## Ag2HgGeTe3S [Cm]
r2SCAN+rVV10 and r2SCAN results
maximum e_33 over all directions: 0.85 C/m²
highest longitudinal piezoelectric charge constant d: 50.0 pC/N
largest shear piezoelectric modulus d: 72.6 pC/N
abs(d_h): 9.7 pC/N
highest longitudinal piezoelectric coefficient g: 281 mV m/N
maximum k_t²: 11.0 %

## C12H6N4O2Zn [Pc]
r2SCAN+rVV10 and r2SCAN results
maximum e_33 over all directions: 0.12 C/m²
highest longitudinal piezoelectric charge constant d: 8.6 pC/N
largest shear piezoelectric modulus d: 14.2 pC/N
abs(d_h): 2.1 pC/N
highest longitudinal piezoelectric coefficient g: 256 mV m/N
maximum k_t²: 1.4 %